Computed values

r2SCAN+rVV10 predicts that the (10-14) surface of LaAgTeS in R-3m (ending in AgS over LaTe) has an outer atoms move out from slab middle (Ag) of -1.18 Å and an outer atoms move out from slab middle (S) of 0.12 Å. r²SCAN predicts that the (100) face of YSeF (yttrium selenide fluoride) in P2$_1$/m, no. 11 (outermost layer F, subsurface Y) has an outer atoms move out from slab middle (F) of 1.15 Å. r2SCAN+rVV10 gives the (331) face of vacancy-ordered double perovskite cesium hexabromotellurate(IV) in Fm-3m, no. 225 (outermost layer 2 Br (out of CsBr$_3$), subsurface CsBr (out of CsBr$_3$) and Te) an outer atoms move out from slab middle (Br) of -0.03 Å. r²SCAN gives the (111) face of L12 trinickel silicide (outermost layer Ni$_3$Si, subsurface Ni$_3$Si) an outer atoms move out from slab middle (Ni) of -0.02 Å and an outer atoms move out from slab middle (Si) of -0.01 Å. r2SCAN+rVV10 predicts that the (010) face of AlKH$_4$P$_4$O$_{14}$ in P-1, no. 2 (outermost layer half a plane of KH$_2$, subsurface O) has an outer atoms move out from slab middle (K) of -0.18 Å. r2SCAN+U predicts that the (011) face of Co$_3$Mg$_2$O$_8$ in P-1, no. 2 (outermost layer O, subsurface O and MgCo) has an outer atoms move out from slab middle (O) of 0.07 Å. r²SCAN predicts that the (110) face of Be$_2$PN$_3$ in Cmc2$_1$, no. 36 (outermost layer BePN$_2$, subsurface BeN) has an outer atoms move out from slab middle (P) of -0.22 Å, an outer atoms move out from slab middle (N) of -0.02 Å and an outer atoms move out from slab middle (Be) of -0.17 Å. r2SCAN+U gives the (110) surface of ZnMn2O4 in I41/amd (ending in half a plane of Zn over 2 O) an outer atoms move out from slab middle (Zn) of -0.87 Å. r²SCAN predicts that the (102) face of Ba$_2$Si$_3$O$_8$ (dibarium trisilicate) in P2$_1$, no. 4 (outermost layer 2 Ba, subsurface 2 O and 2 O) has an outer atoms move out from slab middle (Ba) of -0.44 Å. r²SCAN predicts that the (0001) face of In$_5$Ba$_6$N in R-3c, no. 167 (outermost layer half a plane of N, subsurface In) has an outer atoms move out from slab middle (N) of -1.13 Å. r2SCAN+rVV10 predicts that the (0001) surface of BaSrAg2P2 in P-3m1 (ending in half a plane of Ba over AgP) (remark: The ionisation energy lies outside the usual range, so it may be wrong) has an outer atoms move out from slab middle (Ba) of -0.35 Å. r2SCAN+U+rVV10 predicts that the (010) face of CrF$_5$ (chromium(V) fluoride) in Pbcm, no. 57 (outermost layer 2 F, subsurface F and Cr) has an outer atoms move out from slab middle (F) of 0.02 Å. r2SCAN+rVV10 gives the (0001) surface of InGeTe3 in P-31m (ending in 3 Te over Ge) an outer atoms move out from slab middle (Te) of 0.00 Å. r²SCAN gives the (10-11) face of MgCa$_2$O$_3$ in P-3m1, no. 164 (outermost layer half a plane of O, subsurface Ca, O and Mg) an outer atoms move out from slab middle (O) of 0.12 Å. r²SCAN gives the (021) face of PdCo in Cmcm, no. 63 (outermost layer Co, subsurface Pd) an outer atoms move out from slab middle (Co) of -0.09 Å. r2SCAN+rVV10 predicts that the (001) face of GeAsTe$_2$ in Pmmm, no. 47 (outermost layer half a plane of GeTe, subsurface AsTe) has an outer atoms move out from slab middle (Ge) of -0.20 Å and an outer atoms move out from slab middle (Te) of -0.11 Å.